Calculations on Mg5TeSe3S (11-23) [P3m1] with DFT-r2SCAN yield a surface energy per unit area of 0.72 J m-2.